Task: estimate the PET-OMAD-S (machine-learned potential) result for Cu4BN2Cl [P4/mmm].
Answer: atomic volume 11.7 A^3/atom

Task: estimate the PET-OMat-S (machine-learned potential) result for N3NbTi2 [I4/mmm] (ε_biax = +1.5% in the (001) plane).
Answer: atomic volume 10.4 A^3/atom

Q: What does r2SCAN give for GeSi [Cm]?
A: The atomic volume is 21.4 A^3/atom.

Task: estimate the BLYP result for CrMo7N8 [P3m1] (ε_biax = +2.4% in the (0001) plane).
Answer: atomic volume 10.7 A^3/atom